DFT results

Task: estimate the ωB97M-V/C-PCM//B3LYP-D4 result for Si–Si bond cleavage in the silicon cluster model SiH$_2$(SiH$_3$)-SiH$_3$ by OH⁻ in the presence of N(CH$_3$)$_4$⁺ in aqueous solution (3 additional explicit water molecules, 1 M preassociated etchant, associative pathway) (remark: this method missed its lab check; in ωB97M-V/SMD it lies below a neighboring minimum, so is no barrier from that side).
Answer: Gibbs energy of the third transition state relative to the separated reactants (H transfer, 25 °C) 17.3 kJ/mol

Q: What does PBE0-D3(BJ)//ωB97X-D3(BJ) give for the gas-phase dissociative ionization e⁻ + Sn(SiMe3)Cl3 → SnCl3 + SiMe3⁺ + 2 e⁻ (remark: not checked against measurements)?
A: The thermochemical threshold energy at 0 K is 9.29 eV.

Task: estimate the G0W0@r2SCAN + r2SCAN relaxation energies result for As on Al's site in ScAl7N8 (Cm) (an ordered alloy, on the 2a site with 4 N neighbours at a mean 1.91 Å) (remark: a charge may not be stable; an unsure finite-size correction; the host's gap may be too narrow; not converged with the cell's size; not checked against measurements).
Answer: transition level above valence band (-2/-3) 5.69 eV and transition level above valence band (-3/-4) 5.56 eV

Task: estimate the transition-state theory on HSE06-D3(BJ)//r2SCAN+rVV10 (no better than guessing on published processes) result for the initial uptake of bis(ethylcyclopentadienyl)ruthenium after the inhibitor acetic acid (100 Pa; a layer with a one-molecule gap in each cell wherever it stays, which leaves SiOCH with none) on Cu$_2$O(100) representing native copper oxide (bridging OH density 5.6 nm⁻²) versus methyl-functionalized a-SiO$_2$ representing SiOCH (Si-CH$_3$ density 2.8 nm⁻², OH density 1.4 nm⁻²) (at 10 Pa precursor) (remark: r2SCAN+rVV10 missed its lab check on sticking probabilities; first steps on ideal surfaces, not a film's selectivity; one patch of a glass that a learned potential made; the slab may have a lower form; this approach missed its lab check on selectivity; uptake on SiOCH may be too high; uptake on oxidised Cu may be too low).
Answer: log10 of the uptake rate on oxidised Cu over that on SiOCH (250 °C) -0.2 and log10 of the uptake rate on oxidised Cu over that on SiOCH (350 °C) -1.0